DFT results

compound & space group & system & theory & ΔE$_f$ [eV] \\
\hline
BaGeOsO$_6$ & P312, #149 & neutral native Ge interstitial (Ge$_{i}$), pure-element reservoirs, 27-atom supercell & PBEsol & -0.89 \\
Al$_8$CoHf$_2$ & P4/mmm, #123 & neutral Al vacancy (V$_{Al}$) (site 1 of 3), pure-element reservoirs, 33-atom supercell & PET-MAD-S 1.6 (machine-learned potential) & 1.56 \\